| Crystal | Symmetry | Functional | Work function φ [eV] |
|---|---|---|---|
| IrHoSi3(100) | No. 107 | DFT-r2SCAN | 4.3 |